## CoNi4Si10 (space group C2/m), neutral Ni vacancy (site 2 of 2), 45-atom cell
r²SCAN results
electronic density of states near the Fermi level (within about 0.4 eV): 0.231 states/eV per atom

## Ti4RuAlN2 (space group P-6m2, #187)
PET-OMAD-S (machine-learned potential) results
isotropic shear modulus μ (Hill approximation): 69.87 GPa
VRH-averaged elastic modulus E: 185.8 GPa
elastic stiffness constant C11: 326.2 GPa
elastic stiffness constant C12: 108.2 GPa
elastic stiffness constant C13: 108.9 GPa
elastic stiffness constant C33: 332.3 GPa

## delafossite silver indium oxide, Mn on the In site, 1 in every 7 substituted
PBEsol results
ΔE_sub: 0.23 eV

## LaAlB2O6 (space group R-3, #148), S on the O site, doped with 2.38% sulfur
HSE06 results
length of lattice vector a: 4.805 angstrom
c-axis length: 15.97 angstrom
mean separation between the doped site and its nearest neighbour (NN): 1.812 angstrom
change in cell volume per atom: 1.550 %

## CsSnS3, (110)-oriented film, around 7 angstroms thick, outermost sulfur swapped out for oxygen
HISS results
calculated band gap: 3.60 eV

## Cd4ZnSe4S (space group P1)
PBEsol results
harmonic mean of the directional hole effective masses: 0.176 mₑ
ΔH_mix relative to Cd4ZnS5 (I-4) and Cd4ZnSe5 (I-4): 1.957 meV/atom

## Nb5Te4 (space group I4/m, #87), Se on the Te site, 1 in every 12 substituted
r²SCAN-L results
remark: doubtful: it includes the strain energy of another functional's geometry
ΔE_sub: -0.59 eV

## MgIn6Sn2 (space group P-3m1), (11-20) surface, 7.8 Å film
HSE06 results
calculated band gap: 0.00 eV

## Sc2MnGe2 (space group P4/mbm), (100) surface, 13.0 Å film
HISS results
remark: not the ground state
electronic density of states near the Fermi level (within about 0.2 eV): 0.330 states/eV per atom
degree of spin polarisation around EF: 0.13 %
highest spin moment of any atom: 4.533 μ_B

## Ti2Pd3Ag (space group P4/mmm)
mBEEF results
remark: doubtful: it includes the strain energy of another functional's geometry
E_f: -0.49 eV/atom

## manganese aluminum (space group Pm-3m, #221), Cr on the Al site, 1 in every 16 substituted
LDA results
remark: doubtful
electronic density of states near the Fermi level (within about 0.4 eV): 1.212 states/eV per atom
degree of spin polarisation around EF: -64.33 %
total magnetization of the cell: 27.38 μ_B
highest spin moment of any atom: 1.878 μ_B

## BaNiGe2 (space group P2_1/m, #11)
r²SCAN results
electronic density of states near the Fermi level (within about 0.4 eV): 0.575 states/eV per atom